First-principles data

formula, system, functional, remark, result
c-elemental silicon, "Cl–Bi defect pair (Clᵢ–Bi_Si), charge 0, C1 but nearly Cs symmetry, local vibrational mode: the only one, mostly of atoms other than the defect's Cl", r²SCAN, may depend on the cell's size and k-points, fractional contribution to the mode kinetic energy from a Si neighbour 2.09 Å away from the Cl of the defect 0.38; fractional contribution to the mode kinetic energy from a Si atom in the neighbourhood of the defect 0.28; kinetic energy distribution (KED) fraction for the Cl atom in the defect 0.09
4H-carborundum, "Si self-interstitial (Siᵢ), 4H polytype, charge -2, C1 symmetry, local vibrational mode: the 2nd highest of 4 found about its light atoms, mostly of atoms other than the defect's Si", r²SCAN, further local modes may be missing; may lie within the host's longitudinal optical band, fractional contribution to the mode kinetic energy from a C atom in the neighbourhood of the defect 0.32; fractional contribution to the mode kinetic energy from a C neighbour 1.89 Å away from the Si of the defect 0.14; fractional contribution to the mode kinetic energy from a C neighbour 1.82 Å away from the Si of the defect 0.13; squared amplitude of the mode's normalized mass-weighted eigenvector on one Si atom 2.03 Å from the defect's Si 0.08; kinetic energy distribution (KED) fraction for the Si atom in the defect 0.05
α-quartz silicon(IV) oxide, "substitutional C impurity at the O site (C_O), charge -2, C1 symmetry, local vibrational mode: the only one, in a phonon gap", r²SCAN, -, kinetic energy distribution (KED) fraction for the C atom in the defect 0.49; fractional contribution to the mode kinetic energy from an O atom in the neighbourhood of the defect 0.17; fractional contribution to the mode kinetic energy from a Si neighbour 1.78 Å away from the C of the defect 0.07; fractional contribution to the mode kinetic energy from a Si atom in the neighbourhood of the defect 0.06; fractional contribution to the mode kinetic energy from a Si neighbour 1.76 Å away from the C of the defect 0.04; fractional contribution to the mode kinetic energy from a Si neighbour 1.75 Å away from the C of the defect 0.03